Computed values

RuOsBaO6 (space group P312) was studied in LAK, where its density of states within about 0.2 eV of the Fermi energy equals 0.552 states/eV per atom and its maximum local spin moment equals 0.000 μB.
Co3YB2 (space group P6/mmm) (at a pressure of 20 GPa) was studied in HSEsol, where its density of states within about 0.2 eV of the Fermi energy equals 0.286 states/eV per atom.